Calculations on Gd2Ti2O7 (gadolinium titanate) (C2/m, No. 12) with r²SCAN and HSE06 yield a highest polar LO phonon frequency of 933 cm-1. Calculations on the cesium gadolinium zinc telluride CsGdZnTe3 (Cmcm, No. 63) with r²SCAN+rVV10 yield a specific heat capacity at constant volume cV (T = 298 K) of 0.198 J/g·K.